Simulation summary

When the gas-phase reaction RuHCl2 → RuCl + HCl is calculated with PBE0-D3(BJ) (remark: not checked against measurements; spin-orbit coupling is treated only roughly), the reaction enthalpy at 298 K is 205.7 kJ/mol and the reaction entropy at 298 K and 1 bar is 119 J/(mol K).
We ran ωB97M-V//ωB97X-D3(BJ) on gas-phase NbCl5⁺ production via e⁻ + NbCl5(PH3) → NbCl5⁺ + PH3 + 2e⁻ (remark: not checked against measurements) and found that its thermochemical threshold energy at 0 K is 10.74 eV.
When V_O in a-In-Ga-Zn-O (In:Ga:Zn = 2:1:1) (mean over sites) is calculated with HSE06 (relaxed in HSE06) (remark: a learned potential made the glass; probably too shallow; leaves out levels buried in the valence band, so may be too shallow; some of its traps are shallow in r2SCAN, and may ionise in a larger cell), the filled Kohn-Sham defect level relative to the conduction band minimum (charge 0) is -1.34 eV.
When a free-standing Hf0.5Zr0.5O2 slab (parent phase: polar orthorhombic Pca21, orientation: (001), cation layers: 12) (polar axis c, Hf and Zr in alternate planes, with 2 H2O taken up on each face and 1 × (H⁺ taken off on the positive face and H⁺ added on the negative face) per 26 Å² cell) is calculated with PBEsol on r2SCAN+rVV10 geometries (remark: not checked against measurements; sensitive to the arrangement of H), the vacuum level at the polarization's positive face minus that at its negative face is 0.77 eV.
We ran r2SCAN+rVV10 on strontium-doped wurtzite ZnO (16.7% of cation sites) (stress-free, one quasi-random Zn40Sr8O48 cell) and found that its mean Bader charge of Zn is 1.27 e, its mean Bader charge of Sr is 1.55 e and its mean Bader charge of O is -1.32 e.
When AlCpCl2 adsorbed on Al-terminated Al3Ti(110) is calculated with detailed balance with unit sticking on r2SCAN+rVV10//rev-vdW-DF2 (remark: the same calculation in rev-vdW-DF2 missed its lab check on binding energies), the log10 of the desorption rate constant in s⁻¹ (200 °C) is -4.5, the log10 of the desorption rate constant in s⁻¹ (300 °C) is -0.7 and the log10 of the desorption rate constant in s⁻¹ (400 °C) is 2.0.
When RhSi (001) (Pnma) (outer planes as cut: Si/Rh/Rh/Si at depths of 0.0/0.9/1.5/2.5 Å, axes: 5.6 × 3.1 × 6.4 Å) is calculated with optB88-vdW//rev-vdW-DF2 (remark: not checked against measurements), the surface energy is 2.15 J/m².
When Heusler Cu2HfAl (Fm-3m) (r2SCAN structure) is calculated with r2SCAN with spin–orbit coupling, the product ρλ of resistivity and mean free path (constant mean free path) is 11.8 ×10⁻¹⁶ Ω m².